At the r2SCAN+SOC level, YAu2Al2 in No. 139 shows a formation energy of -0.83 eV per atom.

At the WC level, Rh6GaSn in No. 65 (remark: doubtful: it includes the strain energy of another functional's geometry) shows an energy of mixing from Rh3Sn and Rh3Ga in the I4/mmm structure of 14.25 meV/atom.

At the r²SCAN level, KAuCdS2 in No. 13 (remark: without LO-TO splitting) shows a highest zone-center phonon frequency of 339 cm⁻¹.

According to r²SCAN, SrSnO2 in No. 59 has a lowest optical phonon at the zone centre (negative if imaginary) of 44.98 cm⁻¹, a mean electronic relative permittivity of 5.007 and a long-wavelength refractive index (mean over directions) of 2.238.